First-principles data

Compound & Symmetry & Case & Theory & Remark & Result \\
\hline
Ca2 F6 Hg1 & Immm & (001) plane strained biaxially by -1.2% & GGA-PBEsol & - & theoretical lowest direct band-gap energy E$_{dir}$ 2.986 eV \\
F & Fmmm & - & r2SCAN+D3(BJ) & without LO-TO splitting & maximum zone-center phonon frequency (no LO-TO splitting) 1035 cm-1 \\
Cd2 S1 Se2 Te1 Zn2 & Amm2 & - & HSE & - & theoretical lowest direct band-gap energy E$_{dir}$ 1.326 eV \\
Se1 Sn1 & P3m1 & under biaxial strain of +2.4% in the (0001) plane, other dimensions fixed & r2SCAN+rVV10 & - & elastic strain energy 7.544 meV per atom; average in-plane stress (tensile positive) 1.583 GPa \\
ZrNi2Cd3 & P6/mmm & - & r²SCAN & without LO-TO splitting & maximum zone-center phonon frequency (no LO-TO splitting) 287 cm-1 \\
2H delafossite CuAlO$_{2}$ & - & under biaxial strain of -3.6% in the (11$\bar{2}$0) plane, other dimensions fixed & r2SCAN+D3(BJ)-ATM & - & elastic strain energy 49.47 meV per atom; average in-plane stress (tensile positive) -24.46 GPa \\
As1 Sb1 Zn1 & P3m1 & - & GGA-PBEsol & - & bulk modulus K 69 GPa \\
Cu2Ge & Fm-3m & - & GGA-PBEsol & - & wavenumber of the lowest-lying optical phonon at the Brillouin zone centre (negative if imaginary) 149.6 cm-1 \\